{"compound": "amorphous In-Ga oxide (In:Ga = 1:5)", "system": "Ga atom (bonded to 5 O; to 4 O without the defect; 2.87 Å from the defect) at interstitial H (charge +1; as a hydroxyl; nearest metals Ga at 2.3 Å, Ga at 2.5 Å, Ga at 2.6 Å, Ga at 2.7 Å and Ga at 2.9 Å)", "method": "HSE06 on r2SCAN geometries", "remark": "such values missed their lab check; a learned potential made the glass", "C_Q (e²qQ/h) of ⁷¹Ga [MHz]": -18.0}